Calculated properties

zinc tin diarsenide (R3m)
functional: DFT (PBEsol)
lowest q = 0 optical phonon frequency ν_opt (minus sign if imaginary): 44.51 cm-1
κl,avg (300 K): 13.19 W/m·K
phonon thermal conductivity κph in the plane normal to c at 300 K: 15.38 W/m·K
lattice thermal conductivity κL along c at 300 K: 8.808 W/m·K
isotropic average of the lattice thermal conductivity tensor at 300 K in the absence of isotopic disorder: 13.53 W/m·K
measured: ZnSnAs2 (chalcopyrite, I-42d): thermal conductivity 15 W/(m K) (300 K)

magnesium zirconium trioxide (R3c)
functional: DFT (PBEsol)
remark: without LO-TO splitting
highest optical phonon frequency at Γ: 730 cm-1